First-principles data

Rb3RhF6 (space group P-1, triclinic), neutral vacancy on the fluorine sublattice (site 1 of 3), 30-site supercell
functional: DFT-HSE06
computed largest eigenvalue gap in the neighborhood of the Fermi level: 3.317 eV
computed energy separation between the highest filled and lowest empty states: 3.317 eV
net μ_spin per cell: 1 μ_B
maximum local spin moment: 0.654 μ_B

Cs2LiAlCl6 (space group Fm-3m, cubic), lead-on-aluminum substitution, 1/4 substitution
functional: DFT-HSE06
computed largest eigenvalue gap in the neighborhood of the Fermi level: 4.457 eV
computed energy separation between the highest filled and lowest empty states: 0.825 eV
net μ_spin per cell: 1 μ_B
maximum local spin moment: 0.258 μ_B

Ga3PAsSb (space group P-4m2, tetragonal), neutral phosphorus interstitial, 24-site supercell
functional: DFT-HSE06
computed largest eigenvalue gap in the neighborhood of the Fermi level: 0.371 eV
computed energy separation between the highest filled and lowest empty states: 0.000 eV

Na3LiI4 (space group Cmmm, orthorhombic), zinc-on-sodium substitution (site 2 of 2), 1/12 substitution
functional: DFT-PBEsol
computed largest eigenvalue gap in the neighborhood of the Fermi level: 2.021 eV
computed energy separation between the highest filled and lowest empty states: 0.040 eV